Formula & Symmetry & System & Functional & Remark & Result \\
\hline
diffusion of the interstitial N along the Σ5 (310)[001] symmetric tilt grain boundary in θ-CuAl2 & - & - & PBEsol & not checked against measurements & ΔE_m ([001]) 1.14 eV; ΔE_m ([1-30]) 2.32 eV; excess migration barrier over bulk for the easiest direction -0.41 eV; migration barrier in the easiest direction minus the bulk's, plus the segregation energy -0.56 eV \\
Ta₄N₅ & I4/m & interstitial Bi diffusion & optB86b-vdW on r2SCAN geometries & not checked against measurements; a lower path may be missing & migration barrier E_m (∥ [001]) 4.68 eV; upper bound on the 3D migration barrier 5.00 eV; highest saddle-point energy along the Bi diffusion path relative to bulk Bi 12.22 eV; migration barrier for purely interstitial diffusion, without occupying a host lattice site 4.77 eV \\
diffusion of the O self-interstitial along the (01-12) twin boundary in corundum Al2O3 & - & in the 0 charge state & HSE06 & the same calculation in r2SCAN missed its lab check & ΔE_m ([2-1-10]) 2.00 eV; ΔE_m ([01-1-1]) 0.92 eV; excess migration barrier over bulk for the easiest direction -0.57 eV; migration barrier in the easiest direction minus the bulk's, plus the segregation energy -1.38 eV \\
HfB₂ & P6/mmm & vacancy-assisted Li migration, substitutional on the Hf site, paired with V_Hf & optB86b-vdW on r2SCAN geometries & not checked against measurements; activation energies built on it missed their lab check & barrier to migration parallel to the (001) plane 4.86 eV; upper bound on the 3D migration barrier 8.76 eV; energy of the highest solute–vacancy exchange transition state above the lowest-energy solute–vacancy pair 1.45 eV \\
RuSi & Pm-3m & interstitial Ni diffusion & r2SCAN & not checked against measurements & E_m (3D) 0.35 eV; highest saddle-point energy along the Ni diffusion path relative to bulk Ni 6.06 eV \\
Ta₂N & P-31m & vacancy-assisted Sc migration, substitutional on the Ta site, paired with V_Ta & PBEsol on r2SCAN geometries & not checked against measurements; activation energies built on it missed their lab check & barrier to migration parallel to the (001) plane 3.76 eV; upper bound on the 3D migration barrier 4.39 eV; energy of the highest solute–vacancy exchange transition state above the lowest-energy solute–vacancy pair 2.65 eV \\
CaAl₂ & Fd-3m & Al self-interstitial & r2SCAN & this method missed its lab check on diffusion in compounds & barrier height for migration 0.11 eV \\
MoN & Pnma & Fe migration by the vacancy mechanism, on Mo's site, paired with a vacancy of Mo, axes b < c < a & PBEsol on r2SCAN geometries & not checked against measurements; the perfect host can distort, which makes this less sure; activation energies built on it missed their lab check & migration barrier E_m (∥ [010]) 2.35 eV; upper bound on E_m for in-plane migration in (100) 2.84 eV; upper bound on the 3D migration barrier 3.23 eV; energy of the highest solute–vacancy exchange transition state above the lowest-energy solute–vacancy pair 1.25 eV \\
MoP & P-6m2 & Mn migration by the vacancy mechanism, on P's site, paired with a vacancy of P & r2SCAN & not checked against measurements; an upper bound; activation energies built on it missed their lab check & barrier to migration parallel to the (001) plane 1.84 eV; upper bound on the 3D migration barrier 3.47 eV; energy of the highest solute–vacancy exchange transition state above the lowest-energy solute–vacancy pair 0.88 eV \\
Al₃Ni₂ & P-3m1 & vacancy-assisted W migration, substitutional on the Ni site, paired with V_Ni & RPBE on r2SCAN geometries & not checked against measurements; an upper bound; activation energies built on it missed their lab check & barrier to migration parallel to the (001) plane 2.22 eV; upper bound on the 3D migration barrier 2.84 eV; energy of the highest solute–vacancy exchange transition state above the lowest-energy solute–vacancy pair 2.05 eV \\
Ti2AlC & P63/mmc & Ni migration by the vacancy mechanism, on Al's site, paired with a vacancy of Al & PBEsol on r2SCAN geometries & not checked against measurements; a lower path may be missing; activation energies built on it missed their lab check & barrier to migration parallel to the (001) plane 0.92 eV; energy of the highest solute–vacancy exchange transition state above the lowest-energy solute–vacancy pair 0.31 eV \\
NbB₂ & P6/mmm & vacancy-assisted Ta migration, substitutional on the Nb site, paired with V_Nb & optB86b-vdW on r2SCAN geometries & not checked against measurements; activation energies built on it missed their lab check & barrier to migration parallel to the (001) plane 6.21 eV; upper bound on the 3D migration barrier 8.44 eV; energy of the highest solute–vacancy exchange transition state above the lowest-energy solute–vacancy pair 6.21 eV \\
Al₃Ru₂ & I4/mmm & vacancy-assisted Ag migration, substitutional on the Ru site, paired with V_Ru & r2SCAN & not checked against measurements; an upper bound; activation energies built on it missed their lab check & barrier to migration parallel to the (001) plane 3.40 eV; upper bound on the 3D migration barrier 6.74 eV; energy of the highest solute–vacancy exchange transition state above the lowest-energy solute–vacancy pair 2.20 eV \\
Ti2AlN & P63/mmc & Au migration by the interstitial mechanism & optB86b-vdW on r2SCAN geometries & not checked against measurements & barrier to migration parallel to the (001) plane 0.13 eV; highest saddle-point energy along the Au diffusion path relative to bulk Au 1.60 eV \\
Ni₂Si & Pnma & vacancy-assisted Zn migration, at a Ni lattice site with a paired Ni vacancy, cell axes ordered b < a < c & optB86b-vdW on r2SCAN geometries & not checked against measurements; activation energies built on it missed their lab check & migration barrier E_m (∥ [010]) 1.15 eV; upper bound on the 3D migration barrier 1.33 eV; energy of the highest solute–vacancy exchange transition state above the lowest-energy solute–vacancy pair 1.11 eV \\
3C-SiC & F-43m & vacancy-assisted diffusion of substitutional Sb on Si sites, path: the lowest for long-range travel, charge +1 & PBEsol & not checked against measurements & barrier height for migration 6.41 eV; migration volume (positive if pressure raises the barrier) 9.9 Å^3; minimum ∂E_m/∂ε_biax over orientations, (001) plane, tensile strain positive -330 meV/%; maximum ∂E_m/∂ε_biax over orientations, (001) plane, tensile strain positive 105 meV/%; minimum strain derivative of the migration barrier over orientations, uniaxial stress along [110] (tensile strain positive) -186 meV/%; highest change in migration barrier per unit tensile strain over all orientations, uniaxial stress along [110] 111 meV/% \\
Ag & - & vacancy-assisted diffusion of substitutional Zn on Ag sites, path: the lowest for long-range travel & r2SCAN & - & barrier height for migration 0.49 eV \\
α-quartz GeO2 & P3121 & Pd migration by the interstitial mechanism, path: the lowest for long-range travel along one line, charge +2 & HSE06 & not checked against measurements & barrier height for migration 0.82 eV \\
TaN & P-62m & vacancy-assisted Zn migration, substitutional on the Ta site, paired with V_Ta & optB86b-vdW on r2SCAN geometries & not checked against measurements; activation energies built on it missed their lab check & barrier to migration parallel to the (001) plane 3.87 eV; upper bound on the 3D migration barrier 4.76 eV; energy of the highest solute–vacancy exchange transition state above the lowest-energy solute–vacancy pair 3.87 eV \\
ZrB₂ & P6/mmm & interstitial Fe diffusion & r2SCAN & not checked against measurements & barrier to migration parallel to the (001) plane 1.46 eV; E_m (3D) 1.72 eV; energy of the true interstitial relative to the lowest-energy configuration, in which it occupies a host site 0.74 eV; migration barrier for purely interstitial diffusion, without occupying a host lattice site 0.72 eV \\
ZrSiO4 & I41/amd & Au migration by the interstitial mechanism, path: the lowest for long-range travel along one line, charge -1 & PBEsol & not checked against measurements & barrier height for migration 0.36 eV \\
diffusion of the substitutional Mg–V_Ru complex along the [1-10]-axis Σ3 (111) symmetric tilt grain boundary of RuAl (CsCl type) & - & - & PBEsol & not checked against measurements & ΔE_m ([1-10]) 3.06 eV; ΔE_m ([11-2]) 3.06 eV; excess migration barrier over bulk for the easiest direction 0.60 eV; migration barrier in the easiest direction minus the bulk's, plus the segregation energy -0.75 eV \\
WSi₂ & I4/mmm & vacancy-assisted Rh migration, substitutional on the Si site, paired with V_Si & RPBE on r2SCAN geometries & not checked against measurements; an upper bound; activation energies built on it missed their lab check & barrier to migration parallel to the (001) plane 0.75 eV; upper bound on the 3D migration barrier 2.71 eV; energy of the highest solute–vacancy exchange transition state above the lowest-energy solute–vacancy pair 0.25 eV \\
TiN & Fm-3m & vacancy-assisted Y migration, substitutional on the Ti site, paired with V_Ti & RPBE on r2SCAN geometries & not checked against measurements; activation energies built on it missed their lab check & E_m (3D) 3.37 eV; energy of the highest solute–vacancy exchange transition state above the lowest-energy solute–vacancy pair 3.37 eV \\
Ti₃SiC₂ & P6₃/mmc & interstitial Ir diffusion & PBEsol on r2SCAN geometries & not checked against measurements & barrier to migration parallel to the (001) plane 0.59 eV; upper bound on the 3D migration barrier 9.46 eV; highest saddle-point energy along the Ir diffusion path relative to bulk Ir 0.95 eV \\
diffusion of the Ti vacancy along the coherent interface of C54 TiSi2(001) with O-terminated α-quartz SiO2(0001) & - & 0.1° twist, 1:1 matching of 2D unit cells, -2.9% and -3.4% strain on the SiO₂ side, axes a, b, c in order of increasing length & r2SCAN & this method missed its lab check; an idealized interface & ΔE_m ([110]) 2.72 eV; in-plane hopping barrier perpendicular to [110] 2.72 eV; excess migration barrier over bulk for the easiest direction -1.13 eV; migration barrier in the easiest direction minus the bulk's, plus the segregation energy -3.32 eV \\
NbC & Fm-3m & vacancy-assisted Ga migration, substitutional on the Nb site, paired with V_Nb & r2SCAN & not checked against measurements; activation energies built on it missed their lab check & E_m (3D) 4.21 eV; energy of the highest solute–vacancy exchange transition state above the lowest-energy solute–vacancy pair 0.73 eV \\
MoSi₂ & I4/mmm & vacancy-assisted Rh migration, substitutional on the Mo site, paired with V_Mo & RPBE on r2SCAN geometries & not checked against measurements; an upper bound; activation energies built on it missed their lab check & barrier to migration parallel to the (001) plane 5.59 eV; upper bound on the 3D migration barrier 6.83 eV; energy of the highest solute–vacancy exchange transition state above the lowest-energy solute–vacancy pair 3.56 eV \\
VN & P-6m2 & Pt migration by the vacancy mechanism, on N's site, paired with a vacancy of N & RPBE on r2SCAN geometries & not checked against measurements; an upper bound; activation energies built on it missed their lab check & E_m (3D) 3.46 eV; energy of the highest solute–vacancy exchange transition state above the lowest-energy solute–vacancy pair 1.32 eV \\
diffusion of the pair of substitutional Mo and a vacancy on Ni sites in bulk MnP-type NiSi & - & - & r2SCAN & not checked against measurements & migration energy (E_m) 2.09 eV \\
V2N & P-31m & Bi migration by the vacancy mechanism, on V's site, paired with a vacancy of V & PBEsol on r2SCAN geometries & not checked against measurements; activation energies built on it missed their lab check & barrier to migration parallel to the (001) plane 3.77 eV; upper bound on the 3D migration barrier 4.08 eV; energy of the highest solute–vacancy exchange transition state above the lowest-energy solute–vacancy pair 3.14 eV \\
IrO₂ & P4₂/mnm & interstitial Ti diffusion & optB86b-vdW on r2SCAN geometries & not checked against measurements; a structure wasn't relaxed in its final electronic state & migration barrier E_m (∥ [001]) 0.11 eV; E_m (3D) 1.45 eV; highest saddle-point energy along the Ti diffusion path relative to bulk Ti -1.61 eV \\